Simulation summary

Q: What does PBEsol on r2SCAN+rVV10 geometries give for a self-supporting (101)-cut sheet of tetragonal anatase (I41/amd) TiO2 made up of 6 layers of cations (2×1 supercell, non-passivated, 2 Dy_Ti and 1 V_O in each 39 Å² cell, dopants placed in the outermost cation layer) (remark: not checked against measurements)?
A: The solution energy (taking up bixbyite Dy2O3 and giving off rutile TiO2) is 0.744 eV per Dy and the change in the vacuum level difference across the slab relative to the undoped slab (surface closer to the dopants minus surface farther away) is -1.19 eV.

Task: estimate the one-shot HSE06 on r2SCAN+rVV10 orbitals and geometries result for a freestanding (100)-oriented HfO2 thin film 6 cation layers thick, cut from the ferroelectric orthorhombic Pca2_1 phase (polar c direction, nothing adsorbed, each 51 Å² 1×2 cell with 1 O vacancy and 2 Dy in place of Hf, Dy in the second cation plane from the top) (remark: not checked against measurements).
Answer: solution energy per Dy, taking up bixbyite Dy2O3 and giving off monoclinic HfO2 0.510 eV per Dy